Calculated properties

Compound & Symmetry & System & Functional & Remark & Electron affinity [eV] \\
\hline
EuAl3(BO3)4 & C2 & (110) surface, ending in O over O and Al, from the bulk band edges & HSE & - & 5.79 \\
Cu$_{2}$Nb$_{8}$O$_{21}$ (110) surface & C2/m & terminated by O over O and CuNb, from the bulk band edges & r²SCAN & - & 4.55 \\
Cu$_{2}$ZnSiTe$_{2}$Se$_{2}$ (100) surface & C2 & terminated by half a plane of Cu over Te, from the bulk band edges & r²SCAN & - & 3.83 \\
alpha-RuP4 & P21/c & (001) surface, ending in 2 P over P, from the bulk band edges & r²SCAN & - & 4.66 \\
LiB$_{6}$C (011) surface & Amm2 & terminated by 2 C over Li, from the bulk band edges & HSE & - & 3.63 \\
Sm$_{3}$InS$_{6}$ (010) surface & Pnnm & terminated by Sm over S and S, from the bulk band edges & HSE & 4f levels left out & 3.60 \\
Ca$_{2}$MgAl$_{2}$Si$_{3}$O$_{12}$ (100) surface & P-1 & terminated by 2 O over MgAlO$_{2}$, from the bulk band edges & HSE & - & 1.67 \\
Sc$_{2}$Si$_{9}$B$_{36}$C (20-1) surface & Cm & terminated by half a plane of Sc over Si, from the bulk band edges & HSE & - & 4.11 \\